Simulation summary

At the SevenNet-0 (machine-learned potential) level, the neutral point defect V_O (site 2 of 2) in Mg₂GeSiO₆ (R3, No. 146) (40-atom cell, from the pure elements) shows an E_f of 6.27 eV. At the DFT-PBE level, LaYO₃(112̄0) surface (P3m1, No. 156) (7.6 Å film) shows a surface energy per unit area of 0.99 J/m2. According to rVV10, a free-standing 2D crystal of BN (P6̄m2, No. 187) (1 layer) has an average nearest-neighbor distance of 1.452 Å, a vertical distance between the top and bottom atoms of 0.000 Å and a lattice parameter a of 2.516 Å. At the DFT-PBEsol level, HfTi₂GeO₈ (C222, No. 21) shows a lattice parameter a of 5.359 Å, a b-axis lattice constant of 9.819 Å, a cell length c of 5.369 Å, a ρ of 5.582 g/cm3, an average nearest-neighbor distance of 1.919 Å and a mean Ge–neighbor distance (6 nearest neighbors) of 1.907 Å.